DFT results

Compound & Space group & System & Theory & Remark & Isotropic ²⁹Si hyperfine coupling a [MHz] & Axial ²⁹Si hyperfine coupling b (A∥ = a + 2b) [MHz] \\
\hline
diamond cubic Si & Fd-3m & Fe on Si's site, charge +1, spin 3/2, about Cs symmetry, nucleus: Si with 4 Si at 2.36 to 2.38 Å, 3.8 Å from the atom with the most spin, mean of 2 alike & r²SCAN on HSE06 geometries & not fully relaxed; another electronic state than HSE06's; may be spin-contaminated; sensitive to the k-mesh; the isotropic part lacks core polarization & -4.24 & -0.48 \\
4H-silicon carbide & - & F on the C site, 4H polytype, charge 0, spin 1/2, on the quasi-cubic site of C, about Cs symmetry, nucleus: Si with 4 C at 1.88 to 1.89 Å, 2.87 Å from the atom with the most spin, mean of 2 alike & r²SCAN on HSE06 geometries & the isotropic part lacks core polarization & -20.9 & -0.74 \\